DFT results

CsZn4BiAs2 (space group P4/mmm), +1% uniaxial strain along [001] by HISS (remark: doubtful) => calculated electronic band gap 0.38 eV
In$_3$C$_2$ (space group R-3m) by HSE => calculated electronic band gap 0.00 eV